DFT (r2SCAN) run on ordered In0.5Ga0.5P [P-42c] finished: volumetric mass density = 4.48 g/cc, decomposition energy (negative if stable) = 20 meV/atom, cohesive energy per atom = 3.43 eV/atom
DFT (r2SCAN) run on Be1 Ga2 O4 [Cc] finished: volumetric mass density = 4.52 g/cc, decomposition energy (negative if stable) = 33 meV/atom, cohesive energy per atom = 5.29 eV/atom
DFT (r2SCAN) run on La1 S3 Ti1 [Pnma] finished: bulk elastic modulus = 84 GPa
DFT (r2SCAN) run on spinel Sn3N4 finished: theoretical smallest valence-to-conduction band separation at the same k-point = 0.92 eV; vs experimental value: band gap 1.55 eV (γ, spinel)
DFT (r2SCAN) run on Cu2 Fe1 S3 [Pnma] finished: mean atomic volume = 18.0 Å³ per atom
r²SCAN+rVV10 run on B1 O8 Tc1 Te1 [C222_1] finished: volumetric mass density = 3.85 g/cc, decomposition energy (negative if stable) = 144 meV/atom, cohesive energy per atom = 4.86 eV/atom
r²SCAN (on a learned potential's structures, which DFT didn't relax again where its forces were small, with any size correction from that potential's own relaxations) run on O24 V8 Y7 [Cm], ion: Cu, by: interstitial, directions: 1 finished: interstitial Cu migration barrier along the lowest-energy path = 5.39 eV
DFT (r2SCAN) run on La4 O5 Te1 [I-4m2] finished: bulk elastic modulus = 83 GPa
r²SCAN+rVV10 run on Ga1 Ge1 O6 Sr1 Y1 [Pc] finished: G-modulus = 100 GPa, elastic modulus (E) = 256 GPa
hybrid DFT (HSE06) run on N1 P3 Sr6 [R-3] finished: theoretical smallest valence-to-conduction band separation at the same k-point = 1.73 eV, bandgap calculated with spin–orbit coupling (SOC) = 1.54 eV
DFT (r2SCAN) run on HfAu [P4/nmm] finished: volumetric mass density = 16.17 g/cc, decomposition energy (negative if stable) = -24 meV/atom, cohesive energy per atom = 5.48 eV/atom, density of states at the Fermi level = 0.47 per eV per atom
DFT (r2SCAN) run on Fe1 Mn2 Rh4 Sb1 [I4/mmm] finished: bulk elastic modulus = 186 GPa
DFT (r2SCAN) run on TiVAl2 [I4/mmm], (100) surface finished: surface formation energy = 1.81 J m⁻²
DFT (r2SCAN) run on Ba2 Ca1 Sn1 Te4 [R-3m] finished: bulk elastic modulus = 35 GPa
DFT (r2SCAN) run on Mo1 Ta1 W2 [Pmma] finished: bulk elastic modulus = 279 GPa
HSE06 with spin-orbit coupling where it matters, averaged at 300 K, over all directions run on In2 S3 Se1 Tl2 [C2/c], carriers: holes finished: HSE06 mean hole effective mass mh* = 0.41 m0